[r²SCAN] Mg2HgZnS4 (Cm), -1.5% biaxial strain in the (010) plane: onset of strong absorption (10 per μm) = 3.088 eV, reflectance at 589 nm = 19.99 %, refractive index at 589 nm = 2.599, extinction coefficient at 589 nm = 0.200, refractive index at 193 nm = 2.646, extinction coefficient at 193 nm = 1.526
[PBEsol] Cu2BiScSe4 (I-42m): onset of strong absorption (10 per μm) = 1.206 eV, reflectance at 589 nm = 39.48 %, refractive index at 589 nm = 3.771, extinction coefficient at 589 nm = 1.470, refractive index at 193 nm = 1.470, extinction coefficient at 193 nm = 1.583
[r²SCAN] BiF3 (P63/mmc, no. 194), under an applied pressure of 10 GPa: onset of strong absorption (10 per μm) = 6.158 eV, reflectance at 589 nm = 10.14 %, refractive index at 589 nm = 1.935, extinction coefficient at 589 nm = 0.000, extinction coefficient at 193 nm = 0.783 [experiment: BiF3 (cubic, Fm-3m) at ambient pressure: refractive index = 1.74 (at 589 nm)]
[TASK] TlI-type SnS, uniaxially strained by +0.8% along [010]: onset of strong absorption (10 per μm) = 1.987 eV, reflectance at 589 nm = 41.09 %, refractive index at 589 nm = 4.454, extinction coefficient at 589 nm = 0.706, refractive index at 193 nm = 1.337, extinction coefficient at 193 nm = 2.058 [experiment: unstrained SnS (orthorhombic): refractive index = 3.6 (single crystal, infrared, extrapolated to zero wavelength, excluding lattice and free-carrier parts, infrared reflection)]
[HSE06] KBaAgHfS4 (P-42c, no. 112): onset of strong absorption (10 per μm) = 3.955 eV, reflectance at 589 nm = 14.77 %, refractive index at 589 nm = 2.248, extinction coefficient at 589 nm = 0.000, refractive index at 193 nm = 2.076, extinction coefficient at 193 nm = 1.289
[r²SCAN] Zr2Pd2InP (I-42d, no. 122), +2.25% biaxial strain in (100), no Poisson relaxation: onset of strong absorption (10 per μm) = 1.284 eV, reflectance at 589 nm = 50.95 %, refractive index at 589 nm = 4.718, extinction coefficient at 589 nm = 2.404, refractive index at 193 nm = 1.851, extinction coefficient at 193 nm = 2.556
[DD-r2SCANH] yavapaiite-type SrGeP2O8 (C2/m, no. 12), (001)-plane biaxial strain: -2.4%: onset of strong absorption (10 per μm) = 10.01 eV, reflectance at 589 nm = 5.010 %, refractive index at 589 nm = 1.577, extinction coefficient at 589 nm = 0.000, refractive index at 193 nm = 1.657, extinction coefficient at 193 nm = 0.000
[evGW0@r2SCAN] Na2Se5 (C2/m, no. 12), under +0.75% shear between [001] and [010]: onset of strong absorption (10 per μm) = 2.134 eV, reflectance at 589 nm = 35.35 %, refractive index at 589 nm = 3.882, extinction coefficient at 589 nm = 0.430, refractive index at 193 nm = 1.469, extinction coefficient at 193 nm = 1.480